Calculated properties

gaseous CaO, name: calcium monoxide by ωB97X-D3(BJ) → R_Ca–O 1.804 Å